Calculated properties

Calculations on RbScIn2Cl6 [R3] with DFT-HSE06 yield a lowest optical phonon frequency at Γ (imaginary shown as negative) of 35.34 1/cm. Calculations on Al1 Ga1 K2 O4 [#10] with DFT-r2SCAN yield a lowest optical phonon frequency at Γ (imaginary shown as negative) of 131.1 1/cm. With DFT-HSE06, we obtain for YPdIn [P-62m] a lowest optical phonon frequency at Γ (imaginary shown as negative) of 80.75 1/cm. With DFT-r2SCAN, we obtain for Li2VI3F [Immm] a lowest optical phonon frequency at Γ (imaginary shown as negative) of -170.6 1/cm. Calculations on Al1 Cu1 Se2 [#84] with rVV10 yield a lowest optical phonon frequency at Γ (imaginary shown as negative) of 49.41 1/cm, a lattice thermal conductivity at 300 K, averaged over x, y and z of 1.882 W/m-K, an in-plane (⊥ c) lattice thermal conductivity at 300 K of 1.195 W/m-K, a κ_L along the c axis at 300 K of 3.257 W/m-K and a directionally averaged lattice thermal conductivity at 300 K without isotope scattering of 1.900 W/m-K. With DFT (LDA), we obtain for Ca1 S2 Sn1 [#123] a lowest optical phonon frequency at Γ (imaginary shown as negative) of 57.94 1/cm. With PET-MAD-S 1.6 (machine-learned potential), we obtain for Ba1 F1 Sc1 Se2 [#123] a lowest optical phonon frequency at Γ (imaginary shown as negative) of 66.41 1/cm, a lattice thermal conductivity at 300 K, averaged over x, y and z of 4.915 W/m-K, an in-plane (⊥ c) lattice thermal conductivity at 300 K of 4.038 W/m-K, a κ_L along the c axis at 300 K of 6.669 W/m-K and a directionally averaged lattice thermal conductivity at 300 K without isotope scattering of 4.971 W/m-K. With DFT-HSE06, we obtain for Si1 Ta1 [#62] (uniaxial strain ε = -0.5% along [001]) a lowest optical phonon frequency at Γ (imaginary shown as negative) of 103.0 1/cm. Calculations on Mo1 Nb2 W1 [#225] with DFT-r2SCAN yield a lowest optical phonon frequency at Γ (imaginary shown as negative) of 176.8 1/cm. Calculations on C1 Si1 [#65] (at 9 GPa) with r²SCAN+D3(BJ) yield a lowest optical phonon frequency at Γ (imaginary shown as negative) of 235.0 1/cm. With DFT-PBEsol, we obtain for Sr2ZnN2 [C2/m] a lowest optical phonon frequency at Γ (imaginary shown as negative) of 93.90 1/cm, a lattice thermal conductivity at 300 K, averaged over x, y and z of 3.200 W/m-K and a directionally averaged lattice thermal conductivity at 300 K without isotope scattering of 3.216 W/m-K. Calculations on Cl1 I1 [#14] with HSE06+D3 yield a lowest optical phonon frequency at Γ (imaginary shown as negative) of 11.51 1/cm.